Calculated properties

- underdense amorphous InGaZnO4 of density 5.24 g/cm³, O atom (bonded to 1 In and 2 Ga; 3.45 Å from the defect) at an O vacancy holding one H (charge +1; as H on metal; the missing O was bonded to 2 Ga and 1 Zn; nearest metals Ga at 1.8 Å, Ga at 2.1 Å, Zn at 2.7 Å, In at 3.6 Å and In at 3.9 Å): r2SCAN meta-GGA (remark: such values missed their lab check; a learned potential made the glass) quadrupole coupling C_Q of ¹⁷O 2.97 MHz, field-gradient asymmetry η 0.42